DFT results

Calculations on P on Si's site next to a vacancy of C in 4H-SiC (P63mc) (4H polytype, charge +2, spin 1/2, on the quasi-cubic site of C and the quasi-cubic site of Si, about C3v symmetry, nucleus: C with 4 Si at 1.87 to 1.89 Å, 4.34 Å from the atom with the most spin, mean of 6 alike) with DD-PBE0 on HSE06 geometries yield a ¹³C isotropic hyperfine parameter a_iso of 2.69 MHz, a dipolar ¹³C hyperfine coupling constant T (A∥ = a_iso + 2T) of 0.70 MHz and a ∫(ρ↑ − ρ↓) dV over the atom's Voronoi cell of 0.006 electrons.